First-principles data

Compound & Space group & Theory & Bulk modulus [GPa] \\
\hline
La$_{4}$IrSe$_{2}$S & P2/m, no. 10 & r2SCAN+rVV10 & 71 \\
Lu$_{2}$ZnO$_{4}$ & C2/m, no. 12 & r2SCAN meta-GGA & 138 \\
C$_{4}$H$_{6}$O$_{4}$ & P2$_{1}$/c, no. 14 & r2SCAN+rVV10 & 25 \\
BaZnSiS$_{4}$ & Fdd2, no. 43 & r2SCAN+rVV10 & 42 \\
InBi$_{3}$ & C222, no. 21 & r2SCAN+rVV10 & 51 \\
Ti$_{5}$FeCo$_{6}$ & Immm, no. 71 & r2SCAN meta-GGA & 167 \\
LaPtAl$_{4}$ & Cmcm, no. 63 & r2SCAN meta-GGA & 91 \\
ZnIn2SnSb4 & I-42m & r2SCAN+rVV10 & 48 \\